- monoclinic gallium(III) oxide, $\mathrm{Hf_{Ga}}$–$\mathrm{Fe_{Ga}}$ complex, charge +1, spin 5/2, on the Ga site with 6 O at a mean 2.00 Å and the Ga site with 6 O at a mean 2.00 Å, about C1 symmetry, nucleus: O with 3 Ga at 1.87 to 2.10 Å and 1 Fe at 2.05 Å, 2.05 Å from the atom with the most spin: r²SCAN on HSE06 geometries (remark: in a test radical the isotropic part was over 25% off the all-electron value) isotropic hyperfine parameter a for ¹⁷O -11.4 MHz, ¹⁷O dipolar hyperfine coupling T (A∥ = a$_{iso}$ + 2T) -3.08 MHz
- monoclinic HfO2 in P21/c, Al on Hf's site next to Ta on Hf's site, charge -1, spin 1/2, about C1 symmetry, nucleus: O with 1 Ta at 2.03 Å and 2 Hf at 2.08 to 2.09 Å, 2.03 Å from the atom with the most spin: HSE06 isotropic hyperfine parameter a for ¹⁷O 3.07 MHz, ¹⁷O dipolar hyperfine coupling T (A∥ = a$_{iso}$ + 2T) -4.47 MHz, quadrupolar coupling constant χ of oxygen-17 2.60 MHz, η 0.78, net spin within the atom's Voronoi cell 0.046 electrons, p contribution to the site's PAW-sphere spin magnetisation 0.008 electrons
- corundum (aluminum oxide), $\mathrm{Ir_{Al}}$, charge -3, spin 1/2, about C1 symmetry, nucleus: O with 4 Al at 1.79 to 2.08 Å, 2.84 Å from the atom with the most spin: DD-PBE0 on HSE06 geometries (remark: this charge is never the stable one) isotropic hyperfine parameter a for ¹⁷O -8.75 MHz, ¹⁷O dipolar hyperfine coupling T (A∥ = a$_{iso}$ + 2T) -2.16 MHz, quadrupolar coupling constant χ of oxygen-17 2.92 MHz, net spin within the atom's Voronoi cell 0.010 electrons
- wurtzite zinc(II) oxide in P6$_3$mc, $\mathrm{V_{Zn}}$–$\mathrm{Ag_{Zn}}$ complex, charge -2, spin 1/2, about Cs symmetry, nucleus: O with 4 Zn at 1.95 to 1.98 Å, 4.75 Å from the atom with the most spin, mean of 2 alike: HSE06 (remark: rough, as it's sensitive to the k-mesh) isotropic hyperfine parameter a for ¹⁷O -2.37 MHz, ¹⁷O dipolar hyperfine coupling T (A∥ = a$_{iso}$ + 2T) -1.46 MHz
- m-zirconium dioxide, $\mathrm{Au_{Zr}}$, charge +2, spin 1/2, about C1 symmetry, nucleus: O with 3 Zr at 2.17 to 2.24 Å, with the most spin: DD-PBE0 on HSE06 geometries isotropic hyperfine parameter a for ¹⁷O -44.1 MHz, ¹⁷O dipolar hyperfine coupling T (A∥ = a$_{iso}$ + 2T) -119 MHz, quadrupolar coupling constant χ of oxygen-17 -13.0 MHz, net spin within the atom's Voronoi cell 0.780 electrons
- rutile titania, $\mathrm{Ir_{Ti}}$, charge +2, spin 3/2, about D2h symmetry, nucleus: O with 3 Ti at 1.93 to 2.00 Å, 4.56 Å from the atom with the most spin, mean of 8 alike: HSE06 isotropic hyperfine parameter a for ¹⁷O -0.18 MHz, ¹⁷O dipolar hyperfine coupling T (A∥ = a$_{iso}$ + 2T) -0.36 MHz, net spin within the atom's Voronoi cell 0.005 electrons, p contribution to the site's PAW-sphere spin magnetisation 0.004 electrons
- bixbyite In2O3 in Ia-3, Al on In's site next to Al on In's site, charge +1, spin 1/2, on the In site with 6 O at a mean 2.18 Å and the In site with 6 O at a mean 2.19 Å, about C1 symmetry, nucleus: O with 1 Al at 1.88 Å and 2 In at 2.32 to 2.34 Å, with the most spin: PBEsol on HSE06 geometries isotropic hyperfine parameter a for ¹⁷O -23.7 MHz, ¹⁷O dipolar hyperfine coupling T (A∥ = a$_{iso}$ + 2T) -83.4 MHz, quadrupolar coupling constant χ of oxygen-17 -8.67 MHz, net spin within the atom's Voronoi cell 0.551 electrons
- HfSiO4 in I41/amd, La on Hf's site next to Si on Hf's site, charge -2, spin 1/2, about C1 symmetry, nucleus: O with 1 Si at 1.63 Å and 1 Hf at 2.09 Å, 2.2 Å from the atom with the most spin: DD-PBE0 on HSE06 geometries isotropic hyperfine parameter a for ¹⁷O -43.7 MHz, ¹⁷O dipolar hyperfine coupling T (A∥ = a$_{iso}$ + 2T) -8.32 MHz, net spin within the atom's Voronoi cell 0.056 electrons
- ordered Hf$_{0.5}$Zr$_{0.5}$O$_2$ in Pc, $\mathrm{Mn_{Hf}}$, polar orthorhombic phase, Hf and Zr in alternate (001) planes, charge +1, spin 2, about C1 symmetry, nucleus: O with 1 Mn at 1.97 Å, 1 Zr at 2.41 Å and 1 Hf at 2.51 Å, 1.97 Å from the atom with the most spin: r²SCAN on HSE06 geometries (remark: a state with opposed spins is lower; the ground state is unsure; in a test radical the isotropic part was over 25% off the all-electron value) isotropic hyperfine parameter a for ¹⁷O -23.5 MHz, ¹⁷O dipolar hyperfine coupling T (A∥ = a$_{iso}$ + 2T) -27.5 MHz
- low quartz (silicon dioxide), $\mathrm{Zr_{Si}}$–$\mathrm{Hf_{Si}}$ complex, charge +1, spin 1/2, about C1 symmetry, nucleus: O with 1 Hf at 2.08 Å and 1 Zr at 2.19 Å, with the most spin: HSE06 isotropic hyperfine parameter a for ¹⁷O -40.5 MHz, ¹⁷O dipolar hyperfine coupling T (A∥ = a$_{iso}$ + 2T) -129 MHz, quadrupolar coupling constant χ of oxygen-17 -15.2 MHz, η 0.24, net spin within the atom's Voronoi cell 0.891 electrons, PAW-sphere s spin population of the atom 0.012 electrons
- rutile germania in P4$_2$/mnm, $\mathrm{Cu_{Ge}}$, charge 0, spin 3/2, about Cs symmetry, nucleus: O with 3 Ge at 1.87 to 1.93 Å, 4.44 Å from the atom with the most spin, mean of 2 alike: r²SCAN on HSE06 geometries (remark: in a test radical the isotropic part was over 25% off the all-electron value) isotropic hyperfine parameter a for ¹⁷O -1.81 MHz, ¹⁷O dipolar hyperfine coupling T (A∥ = a$_{iso}$ + 2T) -2.29 MHz
- rutile stannic oxide, $\mathrm{V_{O}}$–$\mathrm{Zn_{Sn}}$ complex, charge +1, spin 1/2, about Cs symmetry, nucleus: O with 2 Sn at 2.15 to 2.17 Å and 1 Zn at 2.30 Å, with the most spin: PBEsol on HSE06 geometries isotropic hyperfine parameter a for ¹⁷O -20.2 MHz, ¹⁷O dipolar hyperfine coupling T (A∥ = a$_{iso}$ + 2T) -78.3 MHz, quadrupolar coupling constant χ of oxygen-17 -5.10 MHz, net spin within the atom's Voronoi cell 0.551 electrons
- B1 magnesia, $\mathrm{Cd_{Mg}}$, charge +1, spin 1/2, about D2h symmetry, nucleus: O with 6 Mg at 2.07 to 2.12 Å, 2.94 Å from the atom with the most spin, mean of 4 alike: HSE06 isotropic hyperfine parameter a for ¹⁷O -0.61 MHz, ¹⁷O dipolar hyperfine coupling T (A∥ = a$_{iso}$ + 2T) -1.47 MHz, quadrupolar coupling constant χ of oxygen-17 0.14 MHz, η 0.86, net spin within the atom's Voronoi cell 0.008 electrons, p contribution to the site's PAW-sphere spin magnetisation 0.007 electrons
- cubic yttria in Ia$\bar{3}$, $\mathrm{Hf_{Y}}$, charge 0, spin 1/2, on the Y site with 6 O at a mean 2.28 Å, about C1 symmetry, nucleus: O with 1 Hf at 2.06 Å and 3 Y at 2.30 to 2.37 Å, 2.37 Å from the atom with the most spin: HSE06 isotropic hyperfine parameter a for ¹⁷O -16.9 MHz, ¹⁷O dipolar hyperfine coupling T (A∥ = a$_{iso}$ + 2T) -2.72 MHz, quadrupolar coupling constant χ of oxygen-17 -0.94 MHz, η 0.50, net spin within the atom's Voronoi cell 0.060 electrons, PAW-sphere s spin population of the atom 0.002 electrons
- tetragonal SrTiO3 in I4/mcm, Mn on Ti's site, charge -1, spin 2, about C1 symmetry, nucleus: O with 1 Ti at 1.93 Å, 1 Mn at 1.95 Å and 4 Sr at 2.62 to 2.87 Å, 1.95 Å from the atom with the most spin: DD-PBE0 on HSE06 geometries (remark: some of the distortion may be the host's own) isotropic hyperfine parameter a for ¹⁷O -2.81 MHz, ¹⁷O dipolar hyperfine coupling T (A∥ = a$_{iso}$ + 2T) 0.94 MHz, quadrupolar coupling constant χ of oxygen-17 -2.82 MHz, net spin within the atom's Voronoi cell 0.030 electrons